Computed values

Q: What does r2SCAN give for orthorhombic B10 Ni1 Y2 (space group Pbam)?
A: The V/N is 10 A^3/atom.

Task: estimate the HSE06 result for triclinic F2 Hf6 O11 (space group P-1).
Answer: calculated Eg^dir 5.89 eV

Q: What does r2SCAN give for monoclinic Bi6 Cu1 Rh2 (space group Cm)?
A: The magnetization M is 0.0 μB per atom.

Q: What does r2SCAN give for orthorhombic lanthanum scandium oxide (space group Pnma)?
A: The bulk modulus B0 is 167 GPa.

Q: What does r2SCAN give for tetragonal Ba3 Ge4 Se1 (space group I4/mcm)?
A: The ρ_calc is 5.16 g/cc, the ΔE vs. competing phases is -19 meV per atom and the atomisation energy per atom is 4.11 eV per atom.

Q: What does r2SCAN+rVV10 give for monoclinic Ga1 Li1 S8 Se2 Zn8 (space group Pm) (without spin polarization)?
A: The calculated energy band gap is 1.9 eV.

Task: estimate the r2SCAN result for rhombohedral N8 O2 Sc2 Zr7 (space group R-3m).
Answer: modulus of rigidity 118 GPa and Young modulus 300 GPa

Q: What does r2SCAN give for the (001) surface of WSi2P4 (space group P21/m)?
A: The workfunction is 5.2 eV.